First-principles data

Crystal, Case, Method, Remark, Result
amorphous SiO₂ with 1.4 free OH per nm², "ligand transfer O* + CCl4 → O-CCl3* + Cl*, which hands Cl to a top Si atom (originally bonded to 4 O), cell area 1.45 nm²", r2SCAN+rVV10, "one patch of a glass that a learned potential made; the saddle may be that of another motion; the site is in a strained three-membered ring; the surface is metastable, as it has a lower form", net Bader charge on the reacting Si atom at the saddle point 3.28 e; net Bader charge on the reacting O atom at the saddle point -1.64 e; net Bader charge on the reacting C atom at the saddle point 0.51 e; net Bader charge on the reacting Cl atom at the saddle point -0.79 e
"amorphous Si₃N₄, surface groups: 4.3 NH₂/nm² + 4.3 NH/nm²", "reaction [C4H11N]* + MoO2Cl2 → [C4H11N]·MoO2Cl2 at a full inhibitor layer of butylamine (bound by BuNH2 → C4H11N*; 1.7 per nm²), less one molecule per cell,, supercell area of 1.16 nm²", r2SCAN+rVV10, one patch of a glass that a learned potential made; the reference layer relaxed to a lower form; the slab has a lower form, Bader partial charge on the reacting Si atom in the transition-state structure 3.09 e; Bader partial charge on the reacting N atom in the transition-state structure -1.27 e; Bader partial charge on the reacting Mo atom in the transition-state structure 2.46 e
"4H-SiC(0001), with one H on each top Si atom", "reaction Si-H* + MoO2Cl2 → Si-(MoO2Cl2·H)*, 0.98 nm² cell", r2SCAN+rVV10, on the hexagonally stacked one of this polytype's two terraces, Bader partial charge on the reacting Si atom in the transition-state structure 2.86 e; Bader partial charge on the reacting H atom in the transition-state structure -0.56 e; Bader partial charge on the reacting Mo atom in the transition-state structure 2.43 e; Bader partial charge on the reacting O atom in the transition-state structure -1.03 e
amorphous Al₂O₃ surface bearing 7.2 OH groups per nm², "reaction [C4H10Si]H* + MoCl5 → [C4H10Si]MoCl4* + HCl at a full inhibitor layer of butylsilane (bound by SiH3(nBu) + H* → SiC4H11* + H2; 2.7 per nm²), less one molecule per cell,, supercell area of 1.11 nm²", r2SCAN+rVV10, one patch of a glass that a learned potential made; the slab has a lower form, Bader partial charge on the reacting Si atom in the transition-state structure 2.47 e; Bader partial charge on the reacting H atom in the transition-state structure 0.18 e; Bader partial charge on the reacting Mo atom in the transition-state structure 1.71 e; Bader partial charge on the reacting Cl atom in the transition-state structure -0.33 e